Relaxed structures from a DFT study of the reaction SiH2I2* → SiHI2* + H* on Si-terminated C54-TiSi2(111) precovered with 10.3 CH3 per nm²

They can include metastable forms and reference structures, such as a clean host or a free molecule. Learned potentials proposed many of the starting structures, and made any amorphous part.

A slab (C14H42Si48Ti24), relaxed in rev-vdW-DF2 with the first 30 atoms held:
128
Lattice="11.8869 0 0 -3.2621 11.4608 0 0 0 27.5" pbc="T T F"
Si 0.07 2.651 6
Si 6.014 2.651 6
Si 2.945 6.471 6
Si 8.889 6.471 6
Si -0.123 10.292 6
Si 5.82 10.292 6
Si 3.042 1.896 6.934
Si 8.986 1.896 6.934
Si -0.026 5.716 6.934
Si 5.917 5.716 6.934
Si 2.849 9.536 6.934
Si 8.792 9.536 6.934
Ti 5.072 0.384 7.256
Ti 11.016 0.384 7.256
Ti 2.004 4.204 7.256
Ti 7.947 4.204 7.256
Ti -1.065 8.024 7.256
Ti 4.879 8.024 7.256
Ti -0.968 3.448 8.19
Ti 4.975 3.448 8.19
Ti 1.907 7.269 8.19
Ti 7.85 7.269 8.19
Ti -1.162 11.089 8.19
Ti 4.782 11.089 8.19
Si 1.062 1.936 8.512
Si 7.005 1.936 8.512
Si 3.937 5.757 8.512
Si 9.88 5.757 8.512
Si 0.868 9.577 8.512
Si 6.812 9.577 8.512
Si 4.027 1.221 9.407
Si 3.768 8.823 9.436
Si -2.173 8.864 9.443
Si 9.937 1.238 9.482
Si 0.965 5.035 9.473
Si 6.928 5 9.468
Si 2.918 3.418 9.669
Si 5.785 7.234 9.654
Si -0.168 7.25 9.701
Si 2.701 11.066 9.674
Si 8.63 11.127 9.723
Si 8.957 3.463 9.835
Si 6.033 2.752 10.539
Si -0.226 10.33 10.468
Si 5.659 10.3 10.516
Si 2.843 6.499 10.699
Si -0.033 2.64 10.769
Si 8.792 6.559 10.793
Ti 7.672 8.838 11.044
Ti 2.098 1.15 11.081
Ti 7.858 1.075 11.055
Ti 4.853 4.914 11.052
Ti -1.035 5.082 11.133
Ti 1.711 8.795 11.094
Ti 1.977 4.277 11.831
Ti 4.788 8.017 11.787
Ti -1.191 8.172 11.829
Ti 5.044 0.377 11.865
Ti 10.694 0.395 11.904
Si 3.993 2.665 12.06
Ti 8.047 4.179 12.059
Si 6.74 6.419 12.182
Si -2.37 10.479 12.241
Si 3.68 10.236 12.305
Si 0.793 6.497 12.697
Si 10.687 3.145 12.855
Si -0.001 10.259 12.942
H 1.727 1.538 13.043
Si 6.3 2.448 13.045
Si 6.081 9.897 13.039
C 2.397 2.429 13.219
Si 8.858 1.816 13.303
Si 10.003 5.968 13.388
H 3.413 7.963 13.41
H 1.721 3.263 13.547
Si 3.271 5.45 13.619
H -1.981 8.708 13.589
H 5.024 7.25 13.928
H 8.389 7.904 13.901
H 11.19 0.337 13.961
C 7.008 5.654 13.964
C 3.921 7.184 14.034
C 9.473 7.749 13.971
C 2.973 10.747 14.039
C -3.029 11.167 13.964
H 7.576 4.681 14.066
H 2.109 11.453 14.057
H 2.926 2.174 14.151
H 6.001 5.379 14.31
H 0.999 0.32 14.453
H 0.379 2.205 14.618
C -0.26 3.089 14.554
C 0.801 7.056 14.587
H 2.63 9.838 14.554
H 8.608 10.326 14.626
H 3.758 11.225 14.63
H 0.355 3.983 14.728
H 7.459 6.327 14.703
H 1.646 7.736 14.76
H -0.097 7.623 14.861
C -0.098 10.456 14.884
C 5.964 2.516 14.954
H -2.117 7.781 15.03
C 6.125 9.575 14.955
H 4.898 2.743 15.086
H 3.718 7.488 15.073
H 3.202 0.053 15.192
C 8.892 1.506 15.208
C 9.891 5.32 15.219
H 6.655 8.629 15.153
H 9.492 4.303 15.279
H 0.894 6.211 15.286
H 5.103 9.467 15.344
H -1.02 10.011 15.285
H 10.913 3.012 15.378
C 3.353 4.752 15.41
H 0.752 9.943 15.352
H 9.891 1.152 15.496
H 6.161 1.559 15.451
H 6.541 3.296 15.47
H 6.625 10.37 15.524
H 8.175 0.751 15.55
H 2.984 3.73 15.563
H -1.029 5.348 15.738
H 8.686 2.429 15.77
H 4.374 4.818 15.819
H 9.205 5.976 15.77
H 2.73 5.425 16.023
